Q: What does HSEsol give for Cu2GaAlSe4 [I-4]?
A: The computed direct gap E_g,dir is 1.678 eV.

Task: estimate the PBE result for a sheet of Bi2Se3.
Answer: conduction band minimum below the vacuum level 4.5 eV

Task: estimate the r2SCAN result for Ga3P2As [I-4m2, no. 119] (same cell size and shape as In3P2As).
Answer: bulk modulus 21 GPa

Task: estimate the HSE06@PBE result for sphalerite (ZnS) (ε_biax = -1.5% in the (110) plane).
Answer: computed direct gap E_g,dir 3.410 eV
Measurements on unstrained ZnS (zincblende, F-43m) find a band gap of 3.66 eV (300 K, direct).

Task: estimate the HSE06+D3(BJ)-ATM result for a sheet of InS (+1.6% uniaxial strain in its plane, at right angles to a shortest lattice vector).
Answer: ionization potential 6.9 eV

Task: estimate the RPBE result for MgSnH3 [Cmcm, no. 63] (external pressure of 8 GPa).
Answer: mean density of states in a window of roughly ±0.2 eV centred on E_F 0.155 states/eV per atom

Q: What does PET-OMat-S (machine-learned potential) give for MoIrCuAl6 [I4mm]?
A: The arithmetic mean of the Voigt and Reuss shear moduli is 29.85 GPa, the Hill-averaged Young's modulus is 81.84 GPa, the stiffness matrix element C11 is 123.3 GPa, the stiffness matrix element C12 is 102.0 GPa, the stiffness matrix element C13 is 88.78 GPa and the stiffness matrix element C33 is 146.4 GPa.

Task: estimate the HSE06@PBE result for AlBN2 [Cm, no. 8] ((100) biaxial strain, ε_∥ = +1.6%, ε_⊥ = 0).
Answer: computed direct gap E_g,dir 4.697 eV

Q: What does r2SCAN give for Mg3SeTe2 [P-6m2, no. 187]?
A: The conduction-band effective mass is 0.39 m_0.

Q: What does PBEsol give for rhombohedral V2O3 (ε_biax = -1% in the (10-10) plane)?
A: The total magnetic moment per atom is 0.4 μ_B/atom.

Q: What does r2SCAN give for In3As2Sb [I-4m2, no. 119]?
A: The average volume per atom is 31 A^3/atom.

Task: estimate the PBEsol result for ordered Sn0.75Ge0.25Te [R3m, no. 160].
Answer: average volume per atom 30 A^3/atom

Task: estimate the PBE result for VSnSSe3 [Pm] (remark: doubtful: it includes the strain energy of another functional's geometry).
Answer: enthalpy of formation -0.5 eV per atom

Q: What does PBEsol give for hexagonal-diamond Ge [P6_3/mmc, no. 194] (remark: doubtful)?
A: The arithmetic mean of the Voigt and Reuss shear moduli is 47.41 GPa, the Hill-averaged Young's modulus is 115.3 GPa, the stiffness matrix element C11 is 141.9 GPa, the stiffness matrix element C12 is 39.99 GPa, the stiffness matrix element C13 is 23.83 GPa and the stiffness matrix element C33 is 149.7 GPa.
Experiment gives Ge (Fd-3m) a shear modulus of 52 GPa (300 K) and a Young's modulus of 133 GPa (single crystal, 298 K, whisker, along its axis).

Q: What does PBEsol give for Li2ClF [P4/mmm, no. 123]?
A: The enthalpy of formation is -2.2 eV per atom.

Q: What does LDA give for ordered CdS0.875Se0.125 [P3m1, no. 156]?
A: The unit-cell parameter a is 4.099 Å, the c lattice constant is 26.78 Å, the D_calc is 5.124 g/cc, the average nearest-neighbour interatomic distance is 2.503 Å, the shortest bond length from S to its first coordination sphere is 2.489 Å and the longest S bond length in the first coordination shell is 2.503 Å.

Q: What does PBE+D3(BJ) give for TiS2 [P-3m1, no. 164] (uniaxial strain ε = +2.4% along [1-100])?
A: The ⟨v_F⟩ is 3.107 10⁵ m/s, the total energy per atom referenced to zero strain is 4.266 meV per atom and the stress along the uniaxial loading direction (positive for tension) is 3.163 GPa.

Task: estimate the SCAN result for YTaS2 [R-3m, no. 166].
Answer: mean density of states in a window of roughly ±0.2 eV centred on E_F 0.769 states/eV per atom and ⟨v_F⟩ 4.082 10⁵ m/s

Q: What does revPBE give for Ni3AuCu2Sn2 [Pm] (-2.4% biaxial strain in the (001) plane)?
A: The average volume per atom is 15 A^3/atom.

Task: estimate the PET-MAD-S 1.6 (machine-learned potential) result for HfNb4C2N3 [R-3m, no. 166].
Answer: average volume per atom 11 A^3/atom

Q: What does PBE give for Al2PAs [R3m] (+2.4% biaxial strain in the (0001) plane, other dimensions held) (remark: without LO-TO splitting)?
A: The highest Γ-point phonon frequency is 393 cm⁻¹.

Q: What does LDA give for InAlO3 [R32, no. 155] (uniaxial strain ε = +2.25% along [0001])?
A: The computed E_gap is 2.7 eV.

Q: What does r2SCAN give for HfZr2SiO8 [Pmmm, no. 47] (external pressure of 7.5 GPa)?
A: The conduction-band effective mass is 0.64 m_0.

Task: estimate the SevenNet-l3i5 (machine-learned potential) result for InCoO3 [Pm-3m, no. 221].
Answer: polycrystalline P-wave velocity 6.843 km/s, v_t (polycrystal) 2.860 km/s and Debye temperature from elastic wave velocities 444.0 K

Q: What does SevenNet-l3i5 (machine-learned potential) give for ordered Sn0.125Si0.875C [P3m1, no. 156] (uniaxial strain ε = +3% along [11-20])?
A: The average volume per atom is 11 A^3/atom.

Q: What does LDA give for Hf3MoN4 [Cmmm, no. 65] (remark: doubtful: it includes the strain energy of another functional's geometry)?
A: The enthalpy of formation is -1.8 eV per atom.

Q: What does MACE-MPA-0 (machine-learned potential) give for Ti2NbN3 [Immm, no. 71]?
A: The average volume per atom is 10 A^3/atom.

Task: estimate the PET-OMat-S (machine-learned potential) result for HfTi3AlN3 [P-3m1, no. 164] (uniaxial strain ε = +1.2% along [0001]).
Answer: total energy per atom referenced to zero strain 1.318 meV per atom and stress along the uniaxial loading direction (positive for tension) 2.999 GPa

Q: What does PET-OMat-S (machine-learned potential) give for In3GaAl2N6 [P3m1, no. 156]?
A: The average volume per atom is 13 A^3/atom.

Task: estimate the SCAN result for MgAl2ZrO6 [P4/mmm, no. 123].
Answer: lowest zone-centre optic mode frequency (negative when imaginary) -243.7 cm⁻¹

Task: estimate the PBE+D3(BJ) result for ZrSe2 [P63/mmc].
Answer: enthalpy of formation -1.2 eV per atom

Q: What does PBEsol give for ordered Na0.75Li0.25AlO2 [C2, no. 5]?
A: The average volume per atom is 12 A^3/atom.